DFT results

When substitutional Br on the O site (site 1 of 4) in ordered YTa0.5Nb0.5O4 (C2) (1 in 16) is calculated with r2SCAN+rVV10, the net spin moment of the cell is 1 μB and the largest spin moment on one atom is 0.364 μB.

When a (1 1 0)-oriented surface of LiZn (Pm-3m) (10.7 Å film) is calculated with PBE+D3 (remark: doubtful: it includes the strain energy of another functional's geometry), the surface energy is 1.1 J/m2.

When substitutional Pd on the Au site in NiAs-type AuSn (12.5% Pd) is calculated with DFT (LDA), the lattice constant a is 4.257 Å, the lattice constant c is 5.523 Å, the mean distance from the doped site to its 8 nearest neighbours is 2.750 Å and the change in volume per atom is -1.782 %.

When VAsO5 (Pmn21) is calculated with MACE-MPA-0+D3(BJ) (machine-learned potential) (remark: without LO-TO splitting), the highest zone-center phonon is 1042 cm-1.

When a neutral H interstitial in Ti2NbVO8 (P1) (36-atom cell) is calculated with DFT (LDA), the largest shift of a host atom is 0.498 Å.

We ran DFT-PBEsol on HfZrTi2O8 (P1) and found that its volume is 10 Å³/atom.

When tetragonal perovskite PbTiO3 is calculated with PW91, the calculated band gap is 2.0 eV.

When the (001) surface of orthorhombic BaCl2 (Pnma) (9.4 Å film) is calculated with PET-OMat-S (machine-learned potential), the surface energy is 0.2 J/m2.